Calculated properties

With PBEsol, we obtain for Ta substituting for Ti in ZrTiSi2O8 (space group Cm) (1 in 4) a substitution energy E_sub of 1.46 eV.

Calculations on S substituting for As (site 4 of 4) in Al2PAs (space group P1) (1 in 8) with r²SCAN yield a substitution energy E_sub of 0.43 eV.

Calculations on a tantalum substitutional on tungsten (Ta_W) in W₂MoReS₈ (space group Imm2) (1 in 4) with r²SCAN (remark: doubtful: it includes the strain energy of another functional's geometry) yield a substitution energy E_sub of -1.21 eV.

With LDA, we obtain for a gold substitutional on tin (Au_Sn) in D019 Mn₃Sn (1 in 6) (remark: doubtful: it includes the strain energy of another functional's geometry) a substitution energy E_sub of 1.12 eV.

With r2SCAN+D3(BJ)-ATM+SOC, we obtain for an iodine substitutional on tellurium (I_Te) (site 3 of 5) in ordered Mg₀.₂Hg₀.₆Zn₀.₂Te (space group Cm) (1 in 15) (remark: doubtful: it includes the strain energy of another functional's geometry) a substitution energy E_sub of 0.61 eV.

Calculations on Pt substituting for Au in Au2ZnAt4 (space group P-42m) (1 in 8) with r²SCAN yield a substitution energy E_sub of 1.35 eV.

Calculations on a lead substitutional on tin (Pb_Sn) in Zr₆IrSn₂ (space group P-62m) (1 in 6) with PBEsol yield a substitution energy E_sub of 0.79 eV.

With MACE-MPA-0 (machine-learned potential), we obtain for a mercury substitutional on indium (Hg_In) in wurtzite InAs (space group P6₃mc) (1 in 18) a substitution energy E_sub of 0.74 eV.